* SiMe3(NMe2) adsorbed on Si(111), with one F on each top Si atom, 0.87 intact molecules per nm²: rev-vdW-DF2//r2SCAN+rVV10 (remark: not checked against measurements; the gap nearly closes, so it's sensitive to the cell and method; an idealized termination) E_ad (negative values indicate attraction to the surface) -0.37 eV
* monoclinic Ga2O3, beryllium–germanium defect pair (Be(Ga)–Ge(Ga)), charge +1, spin 1/2, on the Ga site with 4 O at a mean 1.84 Å and the Ga site with 4 O at a mean 1.84 Å, about C1 symmetry, nucleus: Ga with 4 O at 1.84 to 1.87 Å, 3.35 Å from the atom with the most spin: HSE06 (remark: the isotropic part lacks core polarization) isotropic hyperfine parameter a(⁶⁹Ga) -3.88 MHz, Ga-69 dipolar hyperfine constant A_dip (A∥ = A_iso + 2A_dip) 0.40 MHz